Simulation summary

CdGaCsCl₆ (space group #149); r2SCAN0; computed band gap: 6.11 eV
C₁₆H₁₀ZnN₄O₂ (space group #2); N12; computed band gap: 2.55 eV
Re₂Sn₂Se₅Te₃ (space group #156), external pressure of 6 GPa; HSE06 hybrid DFT; computed band gap: 0.00 eV
BaAgSbO4 (space group P-42c); DFT-LDA; computed band gap: 1.37 eV
Ir₂Mo (space group #191); rMGGAC; computed band gap: 0.00 eV
Ga₂ScY₅O₂ (space group #38), shear strain of +4.5% between the [010] and [100] directions; HSE06 hybrid DFT; computed band gap: 0.00 eV
TiLaO₃ (space group #194); DFT-LDA; computed band gap: 0.00 eV [experiment: TiLaO3 (phase not stated): band gap 0.2 eV (antiferromagnetic insulating state, below 125 K)]
Cd₂PbRb₂Se₄ (space group #12), external pressure of 4 GPa; M05; computed band gap: 2.88 eV
CuMnCeGe₂ (space group #119); DFT (PBEsol); computed band gap: 0.00 eV
LiScBaSSe₂ (space group #63); DFT (PBEsol); computed band gap: 1.05 eV
Bi₃SnGaZn (space group #44), constrained to the ZnGaSnSb₃ lattice; BEEF-vdW; computed band gap: 0.00 eV
BaAs₂Cl₈ (space group #12); MN15; computed band gap: 5.57 eV
Bi₄Pt₄Zr₂Hf (space group #121), shear strain of +2.25% between the [100] and [001] directions; r2SCAN meta-GGA; computed band gap: 0.34 eV
C₆H₁₆O₁₄ (space group #2); SCAN+rVV10; computed band gap: 5.42 eV
In6P3AsSb2 (space group P3m1), +2% uniaxial strain along [0001]; BLYP; computed band gap: 0.00 eV
Cr3Si-type Nb₃Si; MN15-L; computed band gap: 0.00 eV [experiment: band gap 0 eV (A15, a metal, no gap)]